We ran harmonic transition-state theory on rev-vdW-DF2 on the reaction Ir(hfac)(CO)2* → Ir(CF3C(O)CC(CF3)O)(CO)2* + H* on Ir(111) precovered with 15.5 Zn per nm² (1.61 nm² cell, hfac: hexafluoroacetylacetonate) (remark: this method missed its lab check on clean surfaces' barriers; may be too fast, as any rise to the separated fragments isn't counted) and found that its log10 of the forward rate constant in s⁻¹ (200 °C) is -7.9, its log10 of the forward rate constant in s⁻¹ (300 °C) is -4.0, its log10 of the forward rate constant in s⁻¹ (400 °C) is -1.3 and its log10 of the reaction probability per collision from the gas (300 °C) is -12.9.
We ran harmonic transition-state theory on RPBE//rev-vdW-DF2 on the reaction Ru(dmbd)(CO)3* → Ru(dmbd)(CO)2* + CO* on Ru(10-15) precovered with 5.9 CO per nm² (1.69 nm² cell, dmbd: 2,3-dimethylbutadiene) (remark: no saddle, and the path may rise further; may be too fast, as any rise to the separated fragments isn't counted) and found that its log10 of the forward rate constant in s⁻¹ (200 °C) is 11.0, its log10 of the forward rate constant in s⁻¹ (300 °C) is 11.3 and its log10 of the forward rate constant in s⁻¹ (400 °C) is 11.5.
When the reaction Ni(iPr-amd)* → Ni* + iPr-amd* on Al-terminated Ni2Al3(10-11) (iPr-amd: N,N'-diisopropylacetamidinate) is calculated with harmonic transition-state theory on r2SCAN+rVV10//rev-vdW-DF2 (remark: the same calculation in rev-vdW-DF2 missed its lab check on barriers), the log10 of the forward rate constant in s⁻¹ (200 °C) is -0.2, the log10 of the forward rate constant in s⁻¹ (300 °C) is 2.1, the log10 of the forward rate constant in s⁻¹ (400 °C) is 3.8 and the log10 of the backward rate constant in s⁻¹ (300 °C, per site at unit coverages) is 1.9.
We ran harmonic transition-state theory on optB88-vdW//rev-vdW-DF2 on the elementary step CH3CH* → CH3* + CH* on CoSi2(110) with mixed Co/Si termination (remark: the same calculation in rev-vdW-DF2 missed its lab check on barriers) and found that its log10 of the forward rate constant in s⁻¹ (200 °C) is -7.6, its log10 of the forward rate constant in s⁻¹ (300 °C) is -3.9, its log10 of the forward rate constant in s⁻¹ (400 °C) is -1.4 and its log10 of the backward rate constant in s⁻¹ (300 °C, per site at unit coverages) is -2.2.
We ran harmonic transition-state theory on optB88-vdW//rev-vdW-DF2 on the reaction MoHCp2* → MoH(Cp)* + (Cp)* on Si-terminated Mo5Si3(110) (remark: the same calculation in rev-vdW-DF2 missed its lab check on barriers; the barrier may be far too high, as the path may not begin at the reactant's lowest pose) and found that its log10 of the forward rate constant in s⁻¹ (200 °C) is 8.2, its log10 of the forward rate constant in s⁻¹ (300 °C) is 9.0, its log10 of the forward rate constant in s⁻¹ (400 °C) is 9.6 and its log10 of the backward rate constant in s⁻¹ (300 °C, per site at unit coverages) is 0.1.
When the reaction Al(N(CH3)2)2(iPr-amd)* → Al(N(CH3)2)(iPr-amd)* + N(CH3)2* on Al-terminated NiAl(100) (iPr-amd: N,N'-diisopropylacetamidinate) is calculated with harmonic transition-state theory on optB88-vdW//rev-vdW-DF2 (remark: the same calculation in rev-vdW-DF2 missed its lab check on barriers), the log10 of the forward rate constant in s⁻¹ (200 °C) is 9.1, the log10 of the forward rate constant in s⁻¹ (300 °C) is 10.1, the log10 of the forward rate constant in s⁻¹ (400 °C) is 10.7, the log10 of the backward rate constant in s⁻¹ (300 °C, per site at unit coverages) is 3.6 and the log10 of the reaction probability per collision from the gas (300 °C) is 0.0.
When loss of I from adsorbed Al(N(CH3)2)I to the Al-terminated (110) surface of D023 ZrAl3, leaving Al(N(CH3)2)* is calculated with harmonic transition-state theory on optB88-vdW//rev-vdW-DF2 (remark: the same calculation in rev-vdW-DF2 missed its lab check on barriers), the log10 of the forward rate constant in s⁻¹ (200 °C) is 8.2, the log10 of the forward rate constant in s⁻¹ (300 °C) is 8.9, the log10 of the forward rate constant in s⁻¹ (400 °C) is 9.5 and the log10 of the backward rate constant in s⁻¹ (300 °C, per site at unit coverages) is 12.0.
When the reaction Rh(CH2CHCH2)2* → Rh(CH2CHCH2)(CH2CHCH)* + H* on Rh(100) is calculated with harmonic transition-state theory on RPBE//rev-vdW-DF2, the log10 of the forward rate constant in s⁻¹ (200 °C) is 9.3, the log10 of the forward rate constant in s⁻¹ (300 °C) is 10.0, the log10 of the forward rate constant in s⁻¹ (400 °C) is 10.5 and the log10 of the backward rate constant in s⁻¹ (300 °C, per site at unit coverages) is 7.9.